amorphous HfO2 with 6.7 OH per nm², then modified (OH replaced by Br: 0.8 per nm²), recoil ejection of HfBr from the surface, kick along the outward normal to the group HfBr as a whole, which has 6 Hf-O bonds to the surface and whose Hf lies 2.37 Å below the highest atom, 1.19 nm² cell at 0 K, one trajectory after a recoil of 15.79 eV by r2SCAN molecular dynamics (remark: may be off, as the trajectory didn't conserve energy well; a learned potential made the glass) → angle of its flight from the normal (as the HfBr(OH)4 comes clear) 10 degrees, kinetic energy of its lateral motion (as the HfBr(OH)4 comes clear) 0.10 eV, kinetic energy of its rotation and vibration (as the HfBr(OH)4 comes clear) 1.44 eV, kinetic energy of the slab (as the HfBr(OH)4 comes clear) 0.98 eV, largest displacement in the slab (as the HfBr(OH)4 comes clear) 0.93 Å